First-principles data

We ran r2SCAN + harmonic transition-state theory on N vacancy close to the Si(001)/Si2N2O interface (1.4 Å into the amorphous Si2N2O from interface 1, total charge +2, reaction: H in the N vacancy → the vacancy + H on a nearby anion) (remark: one path at one site in one model; only H's modes are counted; no tunnelling; not checked against measurements) and found that its kinetic isotope effect on the forward rate, hydrogen over deuterium (at 125 °C) is 2.1 and its kinetic isotope effect on the forward rate, hydrogen over deuterium (at 400 °C) is 1.7. When a dangling bond on an N atom bonded to two Ga and one Al, near Si3N4/polar-Al0.25Ga0.75N interfaces (0.8 Å into the Al0.25Ga0.75N from interface 2, the N face, (000-1), of Al0.25Ga0.75N against Si3N4, total charge 0, reaction: N• + H2 → N-H + H) is calculated with r2SCAN + harmonic transition-state theory (remark: one path at one site in one model; the released atom ends up bonded, not free; more than one step, with one saddle converged; only H's modes are counted; no tunnelling; not checked against measurements), the kinetic isotope effect on the forward rate, hydrogen over deuterium (at 125 °C) is 2.0, the kinetic isotope effect on the forward rate, hydrogen over deuterium (at 400 °C) is 1.8, the kinetic isotope effect on the reverse rate, hydrogen over deuterium (at 125 °C) is 4.3 and the kinetic isotope effect on the reverse rate, hydrogen over deuterium (at 400 °C) is 2.2. We ran r2SCAN + harmonic transition-state theory on a Ge dangling bond (backed by three Si) near the interface of SiO2 on relaxed Si0.75Ge0.25(001) (0.5 Å into the Si0.75Ge0.25 from interface 2, total charge 0, reaction: Ge• + H2 → Ge-H + H) (remark: one path at one site in one model; the released atom ends up bonded, not free; the reactants have a lower arrangement; only H's modes are counted, with one too many at the saddle; no tunnelling; the same calculation in HSE06 missed its lab check) and found that its kinetic isotope effect on the forward rate, hydrogen over deuterium (at 125 °C) is 2.3 and its kinetic isotope effect on the forward rate, hydrogen over deuterium (at 400 °C) is 1.6. We ran r2SCAN + harmonic transition-state theory on O-vacancy defect near the interface of an amorphous HfO2 film on amorphous In2O3 (0.6 Å into the amorphous In2O3 from interface 1, total charge 0, reaction: the O vacancy + H2 → 2 H on its cations) (remark: one path at one site in one model; only H's modes are counted; no tunnelling; not checked against measurements) and found that its kinetic isotope effect on the forward rate, hydrogen over deuterium (at 125 °C) is 4.8, its kinetic isotope effect on the forward rate, hydrogen over deuterium (at 400 °C) is 2.9, its kinetic isotope effect on the reverse rate, hydrogen over deuterium (at 125 °C) is 2.0 and its kinetic isotope effect on the reverse rate, hydrogen over deuterium (at 400 °C) is 1.6. When an O vacancy near the interface of amorphous Al2O3 on amorphous InGa3Zn2O8 (0.8 Å into the amorphous InGa3Zn2O8 from interface 2, total charge +1, reaction: H in the O vacancy → the vacancy + H on a nearby anion) is calculated with r2SCAN + harmonic transition-state theory (remark: one path at one site in one model; only H's modes are counted; no tunnelling; not checked against measurements), the kinetic isotope effect on the forward rate, hydrogen over deuterium (at 125 °C) is 1.7, the kinetic isotope effect on the forward rate, hydrogen over deuterium (at 400 °C) is 1.5, the kinetic isotope effect on the reverse rate, hydrogen over deuterium (at 125 °C) is 4.6 and the kinetic isotope effect on the reverse rate, hydrogen over deuterium (at 400 °C) is 2.6. We ran r2SCAN + harmonic transition-state theory on a Si dangling bond (backed by two Si and one O) near the interface of HfO2 on Si(001) (0.4 Å into the Si from interface 1, the upper (001) face of Si against HfO2, total charge 0, reaction: Si• + H2 → Si-H + H) (remark: one path at one site in one model; the released atom ends up bonded, not free; only H's modes are counted, with one too many at the saddle; no tunnelling; the same calculation in HSE06 missed its lab check) and found that its kinetic isotope effect on the forward rate, hydrogen over deuterium (at 125 °C) is 2.9 and its kinetic isotope effect on the forward rate, hydrogen over deuterium (at 400 °C) is 1.8. When defect-free O site near the all-amorphous interface of Al2O3 on InGaZn4O7 (6.4 Å into the amorphous InGaZn4O7 from interface 1, total charge +1, reaction: O-H → H on another O, sought towards the channel's middle) is calculated with r2SCAN + harmonic transition-state theory (remark: one path at one site in one model; only H's modes are counted; no tunnelling; not checked against measurements), the kinetic isotope effect on the forward rate, hydrogen over deuterium (at 125 °C) is 3.3 and the kinetic isotope effect on the forward rate, hydrogen over deuterium (at 400 °C) is 2.2. When O vacancy close to the Si(001)/Si4O5N2 interface (1.9 Å into the amorphous Si4O5N2 from interface 1, total charge 0, reaction: among the atoms of Si-Si + H2O, a step that breaks Si-Si and O-H and forms Si-H and Si-H) is calculated with r2SCAN + harmonic transition-state theory (remark: one path at one site in one model; a more direct path may be much lower; only H's modes are counted; no tunnelling; not checked against measurements), the kinetic isotope effect on the forward rate, hydrogen over deuterium (at 125 °C) is 4.6, the kinetic isotope effect on the forward rate, hydrogen over deuterium (at 400 °C) is 2.6, the kinetic isotope effect on the reverse rate, hydrogen over deuterium (at 125 °C) is 2.1 and the kinetic isotope effect on the reverse rate, hydrogen over deuterium (at 400 °C) is 1.7. We ran r2SCAN + harmonic transition-state theory on Si dangling bond back-bonded to two Si and one O near the SiO2/Si(001) interface (1.2 Å into the Si from interface 1, total charge 0, reaction: Si-H + H′2 → Si-H′ + HH′) (remark: one path at one site in one model; only H's modes are counted; no tunnelling; the same calculation in HSE06 missed its lab check) and found that its kinetic isotope effect on the forward rate, hydrogen over deuterium (at 125 °C) is 2.1, its kinetic isotope effect on the forward rate, hydrogen over deuterium (at 400 °C) is 2.1, its kinetic isotope effect on the reverse rate, hydrogen over deuterium (at 125 °C) is 2.7 and its kinetic isotope effect on the reverse rate, hydrogen over deuterium (at 400 °C) is 2.2. We ran r2SCAN + harmonic transition-state theory on O-vacancy defect near the interface of an amorphous HfO2 film on amorphous In3GaZn2O8 (6.4 Å into the amorphous In3GaZn2O8 from interface 1, total charge +1, reaction: H in the O vacancy → the vacancy + H on a nearby anion) (remark: one path at one site in one model; only H's modes are counted; no tunnelling; not checked against measurements) and found that its kinetic isotope effect on the forward rate, hydrogen over deuterium (at 125 °C) is 1.9, its kinetic isotope effect on the forward rate, hydrogen over deuterium (at 400 °C) is 1.6, its kinetic isotope effect on the reverse rate, hydrogen over deuterium (at 125 °C) is 4.3 and its kinetic isotope effect on the reverse rate, hydrogen over deuterium (at 400 °C) is 2.5. When a Si dangling bond (backed by two Si and one O) near the interface of HfO2/SiO2 on Si(001) (0.6 Å into the Si from interface 1, the upper (001) face of Si against SiO2, total charge 0, reaction: Si-H → bare Si + H in a nearby bond) is calculated with r2SCAN + harmonic transition-state theory (remark: one path at one site in one model; only H's modes are counted; no tunnelling; the same calculation in HSE06 missed its lab check), the kinetic isotope effect on the forward rate, hydrogen over deuterium (at 125 °C) is 1.9 and the kinetic isotope effect on the forward rate, hydrogen over deuterium (at 400 °C) is 1.6. We ran r2SCAN + harmonic transition-state theory on a Si dangling bond (backed by two Si and one Ge, a centre of the Pb family) near the interface of SiO2/Si0.5Ge0.5(001) strained to Si (0.9 Å into the Si0.5Ge0.5 from interface 1, total charge +1, reaction: Si-H + H on an anion → bare Si + H2) (remark: one path at one site in one model; the reactants have a lower arrangement; a lower spin state wasn't relaxed; only H's modes are counted; no tunnelling; the same calculation in HSE06 missed its lab check) and found that its kinetic isotope effect on the forward rate, hydrogen over deuterium (at 125 °C) is 3.3 and its kinetic isotope effect on the forward rate, hydrogen over deuterium (at 400 °C) is 2.2. When O-vacancy defect near the interface of an amorphous HfO2 film on amorphous SiO2 (5.5 Å into the amorphous HfO2 from interface 1, total charge +2, reaction: H in the O vacancy + H on a nearby anion → the vacancy + H2) is calculated with r2SCAN + harmonic transition-state theory (remark: one path at one site in one model; only H's modes are counted; no tunnelling; not checked against measurements), the kinetic isotope effect on the forward rate, hydrogen over deuterium (at 125 °C) is 2.6 and the kinetic isotope effect on the forward rate, hydrogen over deuterium (at 400 °C) is 1.9. We ran r2SCAN + harmonic transition-state theory on a regular N atom near the interface of nitrided SiO2 on the polar faces of 4H-SiC (1.1 Å into the amorphous SiO2 from interface 1, the Si face, (0001), of 4H-SiC against nitrided SiO2, total charge +1, reaction: H in a bond of the channel → H on the interface's N) (remark: one path at one site in one model; only H's modes are counted; no tunnelling; not checked against measurements) and found that its kinetic isotope effect on the forward rate, hydrogen over deuterium (at 125 °C) is 2.7 and its kinetic isotope effect on the forward rate, hydrogen over deuterium (at 400 °C) is 1.9. When a regular Si-O bond near the interface of Al2O3 on Si(001) (0.0 Å into the Si from interface 1, the upper (001) face of Si against Al2O3, total charge 0, reaction: Si-O + H2 → Si-H + H-O) is calculated with r2SCAN + harmonic transition-state theory (remark: one path at one site in one model; only H's modes are counted; no tunnelling; not checked against measurements), the kinetic isotope effect on the forward rate, hydrogen over deuterium (at 125 °C) is 1.4, the kinetic isotope effect on the forward rate, hydrogen over deuterium (at 400 °C) is 1.6, the kinetic isotope effect on the reverse rate, hydrogen over deuterium (at 125 °C) is 2.8 and the kinetic isotope effect on the reverse rate, hydrogen over deuterium (at 400 °C) is 2.0. When near-interface regular Ga–O bond, a-HfO2 on a-InGaZnO4 (1.4 Å into the amorphous InGaZnO4 from interface 1, total charge 0, reaction: among the atoms of Ga-O + HF, a step that breaks Ga-O, In-O, In-O, In-O, In-F, In-O, In-O, Zn-O, Zn-O, O-Hf, O-Hf and Hf-O and forms Ga-F, Ga-O, Ga-O, Ga-O, In-O, In-O, In-O, In-O, Zn-O, O-Hf, Hf-O, Hf-O and Hf-H) is calculated with r2SCAN + harmonic transition-state theory (remark: one path at one site in one model; a more direct path may be much lower; may include a change elsewhere in the stack; only H's modes are counted, with one too many at the saddle; no tunnelling; not checked against measurements), the kinetic isotope effect on the forward rate, hydrogen over deuterium (at 125 °C) is 1.0, the kinetic isotope effect on the forward rate, hydrogen over deuterium (at 400 °C) is 1.0, the kinetic isotope effect on the reverse rate, hydrogen over deuterium (at 125 °C) is 0.9 and the kinetic isotope effect on the reverse rate, hydrogen over deuterium (at 400 °C) is 0.9.